First-principles data

Calculations on the reaction SiN* → N* + Si* on Ni-terminated δ-Ni2Si(100) (axes b < a < c) with r2SCAN+rVV10//rev-vdW-DF2 (remark: the same calculation in rev-vdW-DF2 missed its lab check) yield an activation barrier relative to the adsorbed reactant of 1.04 eV.

Calculations on aqueous-phase HF attack cleaving the B–O linkage of a B(OH)F-OSi(OH)3 cluster representing borosilicate glass (with 3 extra explicit water molecules and 1 M etchant, via an associative route) with ωB97M-V/SMD//B3LYP-D4 (remark: this method missed its lab check) yield a ΔEel(separated reactants → reactant complex) of -43.7 kJ mol⁻¹, an electronic energy of the first saddle point (B–F bond making with H transfer) relative to the separated-reactant asymptote of -33.1 kJ mol⁻¹, a ΔEel (separated reactants → INT1 adduct) of -77.9 kJ mol⁻¹, a ΔE(TS2, H transfer) relative to separated reactants of -55.6 kJ mol⁻¹, an electronic energy of the second intermediate (adduct) relative to the isolated reactants of -59.3 kJ mol⁻¹ and an electronic energy of the third saddle point (B-O breaking) relative to the separated-reactant limit of -37.5 kJ mol⁻¹.

Calculations on antimony on the silicon site in alpha-silicon nitride (substitutional on Wyckoff letter c (multiplicity 6), nitrogen coordination number 4, mean neighbour distance 1.74 Å) with DFT-r2SCAN yield a nearest-neighbor Sb-N distance (charge state -1) of 2.06 Å, an off-centre displacement of the Sb atom at charge -1 of 1.69 Å, a nearest-neighbor Sb-N distance (charge state -2) of 2.07 Å, an off-centre displacement of the Sb atom at charge -2 of 1.72 Å, a nearest-neighbor Sb-N distance (charge state -3) of 2.09 Å and an off-centre displacement of the Sb atom at charge -3 of 1.74 Å.

With rev-vdW-DF2, we obtain for one Mo atom on free-standing monolayer 1H-TaS2 with O in place of one S of the upper face (where it lands from above) a q_Bader(Mo) of 0.90 e, a Hirshfeld spin population of Mo, N↑ − N↓ of 0.00 Bohr magnetons, a total spin moment M_tot of 0 Bohr magnetons, a shortest Mo-O distance of 1.89 Å, a shortest Mo-S distance of 2.31 Å and a shortest Mo-Ta distance of 2.62 Å.